First-principles data

When the gas-phase reaction SiH(NMe2)3 → Si(NMe2)2 + HNMe2 is calculated with CCSD(T)//PBE0-D3(BJ) (remark: not checked against measurements), the ΔH_298K for the reaction is 196.5 kJ mol⁻¹.

We ran PW6B95-D3(BJ)//ωB97X-D3(BJ) on the gas-phase protolysis Ir(C2H4)2Cp + HCOOH → Ir(C2H4)2(HCOO) + CpH (remark: the same calculation in ωB97M-V missed its lab check on transition metals' reaction enthalpies) and found that its 298 K reaction enthalpy is 100.9 kJ mol⁻¹.

We ran PW6B95-D3(BJ)//ωB97X-D3(BJ) on the gas-phase oxidative addition Ru(tmm)(CO)2 + SiH2Cl2 → Ru(SiH2Cl)(tmm)Cl(CO)2 (tmm: trimethylenemethane) (remark: the same calculation in ωB97M-V missed its lab check on transition metals' reaction enthalpies) and found that its 298 K reaction enthalpy is -25.1 kJ mol⁻¹.

When the gas-phase reaction CH2NH → CH2N + H is calculated with r²SCAN-D4//PBE0-D3(BJ), the ΔH_298K of reaction is 346.7 kJ mol⁻¹.